We ran ωB97M-V//ωB97X-D3(BJ) on dissociative electron attachment to gas-phase PHCl yielding Cl⁻ and PH (remark: not checked against measurements) and found that its 0 K thermochemical threshold energy is -0.18 eV.